Computed values

| formula | symmetry | functional | ρ_RPA [g cm⁻³] | lab value |
|---|---|---|---|---|
| Pd7H5 | #71 | derived from the RPA on the volume (on r2SCAN's orbitals) | 10.79 | - |
| ordered Sr0.5Ca0.5TiO3 | #63 | derived from the RPA on the volume (on r2SCAN's orbitals) | 4.59 | - |
| bismuth uranate | #164 | derived from the RPA on the volume (on r2SCAN's orbitals) | 10.03 | - |
| La3YO6 | #12 | derived from the RPA on the volume (on r2SCAN's orbitals) | 6.39 | - |
| silicon(IV) oxide | #217 | derived from the RPA on the volume (on r2SCAN's orbitals) | 1.74 | SiO2 (amorphous, fused quartz fiber): density = 2.2 g/cm³ |
| ScSi | Immm | derived from the RPA on the volume (on r2SCAN's orbitals) | 3.24 | ScSi (CrB type, Cmcm): density = 3.36 g/cm³ |
| Ba2TeF2 | #139 | derived from the RPA on the volume (on r2SCAN's orbitals) | 5.50 | - |
| Th3IrH4O4 | #38 | derived from the RPA on the volume (on r2SCAN's orbitals) | 11.04 | - |
| Sc3Ge | #62 | derived from the RPA on the volume (on r2SCAN's orbitals) | 3.93 | - |
| Mg2(BO3)(OH) | #62 | derived from the RPA on the volume (on r2SCAN's orbitals) | 2.92 | - |
| Ta2NbC3 | #71 | derived from the RPA on the volume (on r2SCAN's orbitals) | 12.29 | - |
| Hf3O4H4 | #11 | derived from the RPA on the volume (on r2SCAN's orbitals) | 10.42 | - |
| Si2O3NH | #144 | derived from the RPA on the volume (on r2SCAN's orbitals) | 2.49 | - |
| Ir2MnSn | #123 | derived from the RPA on the volume (on r2SCAN's orbitals) | 14.94 | - |
| MnCo2Sn3 | #65 | derived from the RPA on the volume (on r2SCAN's orbitals) | 8.34 | - |
| Li2MgCdHfO5 | Cm | derived from the RPA on the volume (on r2SCAN's orbitals) | 6.51 | - |